Computed values

With DFT-r2SCAN, we obtain for cubic intermetallic BeAl7 (space group Fm-3m, cubic) a theoretical E_gap of 0.00 eV.
With DFT-r2SCAN, we obtain for RbAuF6 (space group R-3) a theoretical E_gap of 2.64 eV.
With DFT-HSE06, we obtain for cubic ordered K0.75Na0.25H (space group Pm-3m, cubic) a theoretical E_gap of 3.24 eV.
Calculations on LiBI4 (space group I-4) with DFT-HSE06 yield a theoretical E_gap of 3.79 eV.
With DFT-HSE06, we obtain for Ba15Be4O12Te7 (space group P-3m1) a theoretical E_gap of 2.51 eV.
With G0W0 with spin-orbit coupling, we obtain for orthorhombic ClH2NZn (space group I2_12_12_1, orthorhombic) a theoretical E_gap of 6.61 eV.
Calculations on cubic NaTl2ScF6 (sodium thallium scandium fluoride) (space group Fm-3m, cubic) with DFT-HSE06 yield a theoretical E_gap of 5.68 eV.
With G0W0 with spin-orbit coupling, we obtain for huntite-type B4O12Sc3Y a theoretical E_gap of 7.88 eV.
Calculations on TaMoSe2S2 (space group P-6m2) with rev-vdW-DF2 yield a theoretical E_gap of 0.00 eV.
Calculations on rhombohedral stannic fluoride (space group R3m, rhombohedral) with DFT-HSE06 yield a theoretical E_gap of 4.68 eV.
With r²SCAN+rVV10, we obtain for tetragonal Ca4In2N (calcium indium nitride) (space group I4_1/amd, tetragonal) a theoretical E_gap of 0.00 eV.
Calculations on cubic intermetallic HgIn3 (space group Pm-3m, cubic) with DFT-PBEsol yield a theoretical E_gap of 0.00 eV.
With HSE06+D3, we obtain for hexagonal moly disulfide (space group P6_3/mmc, hexagonal) a theoretical E_gap of 1.23 eV.
Calculations on trigonal thallium monoselenide (space group P-3m1, trigonal) with DFT-r2SCAN yield a theoretical E_gap of 0.00 eV. When TlSe (I4/mcm) is measured, the band gap is 0.74 eV (298 K).
Calculations on hexagonal titanium(II) hydride (space group P6_3mc, hexagonal) with DFT-r2SCAN yield a theoretical E_gap of 0.00 eV. As measured, TiH2 (phase not stated) has a band gap of 0 eV (a metal, no gap).
Calculations on orthorhombic calcium bromide chloride (space group Pmn2_1, orthorhombic) with DD-r²SCANH with spin-orbit coupling yield a theoretical E_gap of 7.76 eV.